Ti substituting for one Si atom at a depth of 5.3 Å in Si-terminated ZrSi2(021), axes c < a < b, Ti relaxes off the site / rev-vdW-DF2 (remark: this method missed its lab check on pure metals) / E_sub (Ti replacing Si, solid Ti and Si as references) 1.88 eV
adsorbed Cu monomer on Ni(111) stretched biaxially by 1.5% / RPBE (remark: not checked against measurements) / surface migration energy by the hopping mechanism, easiest direction 0.069 eV
H-terminated Ge(111) with one H per top-layer Ge atom, etch step I(g) → I (on its neighbour Ge), with the surface's Ge-Ge parted (the first reaction of I• near the Ge-Ge back bond of (*Ge)GeI3; once the site has reacted with 2 HI), 1.25 nm² cell / rev-vdW-DF2//r²SCAN+rVV10 (remark: r2SCAN+rVV10 missed its lab check on barriers; a barrierless path may exist; another bond may react more easily; its electronic state is in doubt; semilocal DFT tends to lower or remove radicals' barriers; without the halogen atom's spin-orbit coupling) / energy of the TS referenced to the separated reactants -0.78 eV
tetragonal O3SrTi (I4/mcm), Ir replacing Ti (Ir_Ti), net spin 2 μB at charge +1 and 1 μB at charge 0 / HSE (remark: depends on the cell's size; may include a distortion of the host itself) / (1+/0) level relative to the valence band maximum 1.64 eV / (1+/0) level's depth below the conduction band minimum 1.71 eV
gas-phase ligand exchange Rh(hfac)(CO)2 + Si2H6 → RhH(CO)2 + CF3C(O)CHC(CF3)OSiH2SiH3, hfac: hexafluoroacetylacetonate / r²SCAN-D4//ωB97X-D3(BJ) (remark: not checked against measurements) / reaction enthalpy ΔH_r (298 K) 140.2 kJ mol⁻¹
amorphous In-Ga-Zn-O (In:Ga:Zn = 3:1:1), Ga atom (bonded to 5 O; 3.27 Å from the defect) at interstitial H (charge -1; as H on metal; nearest metals Zn at 1.7 Å, In at 1.8 Å, Zn at 2.8 Å, Ga at 3.1 Å and In at 3.2 Å) / r²SCAN (remark: such values missed their lab check; a learned potential made the glass; usually not the lowest form at this charge) / ⁷¹Ga quadrupole coupling C_Q (eQV_zz/h) 14.3 MHz / electric field gradient asymmetry parameter 0.30
Si–Si bond cleavage in the silicon cluster model SiH3-SiH3 by HF in water, 1 further explicit water, etchant at 1 mol/L, direct path with no adduct / ωB97M-V/SMD//B3LYP-D4 (remark: this method missed its lab check; a structure keeps a stray imaginary mode) / Gibbs energy of activation Δ‡G at 25 °C referenced to the separated reactants (Si–F bond making, Si–Si bond breaking, 2 hydrogen transfers) 146.4 kJ mol⁻¹
Al(CH3)3_ads + CuI_ads → Al(CH3)3I_ads + Cu_ads on mixed Al/Cu-terminated η2-CuAl(001) (b < c < a) / optB88-vdW//rev-vdW-DF2 (remark: this method puts whole depositions too far uphill) / reaction energy for separately adsorbed reactants and products 0.61 eV
polar orthorhombic (space group No. 29) HfO2 co-substituted with La (3.12% of cation sites) and Y (3.12% of cation sites) plus compensating O-site vacancies (1.56% of O sites), stress-free, one quasi-random Hf30LaYO63 cell / HSE / mean strain-clamped static permittivity, electronic plus ionic 21.4 / static dielectric constant along the long a axis at fixed strain 19.1 / ε_22^S (static) 22.3 / static dielectric constant along the polar c axis at fixed strain 22.6
Bi-substituted Si3Ge (P-4m2, 0.521% of Si atoms replaced, dopant density 1.9×10²⁰ cm⁻³), ordered alloy, periodic array of neutral dopants, site beside 2 Si and 2 Ge, at the undoped r2SCAN lattice, site symmetry mm2, no spin-orbit coupling / TASK on r²SCAN geometries (remark: not checked against measurements; another form is close in energy, and other methods may prefer it; the sampled k-points may miss some valleys) / E_F − E_C 0.251 eV
Mo(110) with 0.5 ML O in threefold hollows, (2×1), band of the antisymmetric Mo-N stretch of NH bonded to two Mo and N (mixed with the skeletal bend at NH bonded to two Mo and N; one mode per cell) at the reacting site after the step N2H4 → NHNH2* + H* (N2H4 dissociates at a bond to H), 1.1 nm² cell / rev-vdW-DF2 (remark: not checked against measurements; the product may have lower forms) / IR intensity per cell from the dynamic dipole normal to the surface 0.0 km/mol
zircon (O4SiZr), N replacing O (N_O), charge +2, spin 1/2, about C1 symmetry / PBEsol on HSE06 geometries (remark: a lower, rearranged state exists) / sum of N atomic spin populations 0.70 electrons / sum of O atomic spin populations 0.29 electrons / sum of Si atomic spin populations 0.01 electrons / sum of Zr atomic spin populations 0.00 electrons
rutile O2Sn, Au replacing Sn (Au_Sn), net spin 1 μB at charge 0 and 2 μB at charge -1 / HSE (remark: the spin is unsure; such values missed their lab check) / structural relaxation energy of the q = 0 state from the atomic positions of the q = -1 state 1.01 eV / Huang–Rhys factor in charge state 0, starting from the geometry of charge state -1 19 / energy of the effective phonon mode at charge 0, 1D configuration coordinate for the 0/-1 transition 48 meV / structural relaxation energy of the q = -1 state from the atomic positions of the q = 0 state 1.11 eV / Huang–Rhys factor in charge state -1, starting from the geometry of charge state 0 22 / energy of the effective phonon mode at charge -1, 1D configuration coordinate for the 0/-1 transition 45 meV
pristine RuAl(110), surface Al atom (bonded to 6 Ru and 4 Al, and to 2 C and Co of the adsorbate; 0.2 Å below the adsorbate-free surface's top heavy atom) beside intact adsorbed dicobalt hexacarbonyl tert-butylacetylene, coverage 1.00 per nm² / RPBE ΔSCF on r²SCAN+rVV10 geometries (remark: its lab check passed, but had no case like this; partly dissociated, with a bond stretched by over 18%; at best metastable, as a reacted form is lower) / XPS chemical shift of Al 2p3/2 from the substrate component 0.60 eV
HfO4Zr (Pc), Ta replacing Hf next to Y replacing Hf (Ta_Hf–Y_Hf), polar orthorhombic phase, Hf and Zr in alternate (001) planes, charge +1, spin 1/2, about C1 symmetry, nucleus: O with 1 Hf at 2.03 Å, 1 Zr at 2.14 Å, 1 O at 2.33 Å and 1 Y at 2.42 Å, 2.33 Å from the atom with the most spin / r²SCAN on HSE06 geometries (remark: a lower, rearranged state exists; in a test radical the isotropic part was over 25% off the all-electron value) / ¹⁷O hyperfine coupling (A_xx + A_yy + A_zz)/3 -58.0 MHz / ¹⁷O anisotropic HFCC A_aniso (A∥ = A_iso + 2A_aniso) -58.5 MHz
Ag (Fm-3m), interstitial chlorine atom at the 1/2⟨110⟩ edge dislocation, Burgers vector 1/2⟨110⟩, line along ⟨112⟩, glide plane (111), one defect per 9.9 Å of line / r²SCAN on PBEsol geometries (remark: this method missed its lab check) / E_b to the dislocation, positive if attractive 1.57 eV
hydroxylated h-La2O3(0001) (10.0 OH nm⁻²), band of the bend of OH bonded to three La (mixed with the Hf-O stretch of O bonded to Hf and three La; skeletal bend at La bonded to eight O; the 2nd highest in wavenumber of 3 such; one mode per cell) at the reacting site after the step O-HfCl3* + H2O → O-HfCl2(OH)* + HCl (earlier: HfCl4 binds at O-H and loses Cl as HCl), 1.2 nm² cell / GGA-PBEsol (remark: not checked against measurements; one of several forms of this termination; the product may have lower forms; less sure, as it couples to atoms that were held; rough, from few k-points) / IR intensity per cell summed over both in-plane directions 240 km/mol
β-Si3N4(10-10) with 4.5 NH2 and 4.5 NH per nm², band of the symmetric C-H stretch of CH3 bonded to N (the lower in wavenumber of 2 such; one mode per cell) at the reacting site after the step N-H* + Hf(NMe2)4 → N-Hf(NMe2)3* + HNMe2, 1.3 nm² cell / r²SCAN+rVV10 (remark: not checked against measurements; the product may have lower forms) / IR intensity per cell from the dynamic dipole normal to the surface 0.4 km/mol
amorphous In2O3, O atom (bonded to 4 In; 3.42 Å from the defect) at interstitial H (charge +1; as a hydroxyl; nearest metals In at 2.4 Å, In at 2.7 Å, In at 2.8 Å, In at 2.9 Å and In at 3.7 Å) / r²SCAN (remark: not checked against measurements; a learned potential made the glass; without the cell's charged background, about 0.2 eV higher per unit of positive charge; with the core hole its sign may differ) / initial-state oxygen 1s core-electron binding energy minus its mean value in the film without defects 0.42 eV / ΔE_B(O 1s, initial state) with respect to the same site in the defect-free cell 0.06 eV
an N vacancy near the interface of SiO2 on the polar faces of Al0.25Ga0.75N, 3.2 Å into the Al0.25Ga0.75N from interface 2, the N face, (000-1), of Al0.25Ga0.75N against SiO2, at a site bonded to 2 Al + 2 Ga / HSE (remark: one site in one model) / M_tot (spin) for charge state -1 0.00 μB / minimum Al-Ga distance across the vacancy (q = -1) 2.82 Å
BeTe (F-43m), in tension along [110], other stresses relaxed / r²SCAN / σ_true at 15% tensile strain 10.0 GPa / σ_true at 17.5% tensile strain 10.8 GPa / σ_true at 20% tensile strain 11.3 GPa / σ_true at 22.5% tensile strain 11.6 GPa / σ_true at 25% tensile strain 11.7 GPa / σ_true at 27.5% tensile strain 11.7 GPa
uncovered (111) face of copper, surface Cu atom (bonded to H and 9 Cu; level with the adsorbate-free surface's top heavy atom; one of 6 alike) beside the adsorbed product of the step SiH3* → SiH2* + H* (earlier: SiH4 dissociates at its bond to H), coverage 1.14 per nm² / RPBE ΔSCF on r²SCAN+rVV10 geometries (remark: its lab check passed, but had no case like this; the product may have lower forms) / Cu 2p3/2 core-level binding energy relative to E_F (calibrated against one experimental peak) 932.68 eV / XPS chemical shift of Cu 2p3/2 from the substrate component -0.13 eV
amorphous In-Ga-Zn-O (In:Ga:Zn = 3:2:1), In atom (bonded to 6 O; 3.57 Å from the defect) at an O vacancy holding one H (charge -1; as H on metal; the missing O was bonded to 1 In, 1 Ga and 1 Zn; nearest metals In at 1.7 Å, Ga at 1.8 Å, Ga at 2.7 Å, Ga at 3.1 Å and In at 3.7 Å) / r²SCAN (remark: such values missed their lab check, which had only other elements; a learned potential made the glass; metals trap two of the electrons, and in HSE06 such forms are almost never as stable as charge +1; includes a lasting rearrangement of the glass) / ¹¹⁵In quadrupolar coupling constant C_Q 294 MHz / electric field gradient asymmetry parameter 0.58
SiHCl3* ⟶ SiCl3* + H* on a 7.6 nm⁻² Cl-precovered, Si-terminated IrSi(011) surface (b < a < c), 1.57 nm² cell / rev-vdW-DF2 (remark: the layer rearranges into a higher form than its reference, and a lower one may exist) / transition-state Si–H bond length for the bond being broken 1.63 Å / magnitude of the imaginary frequency at the transition state in the rigid-slab approximation 108 cm-1 / total net Bader charge of the adsorbed species in the TS geometry 0.03 e / ZPE difference between transition state and initial state -0.05 eV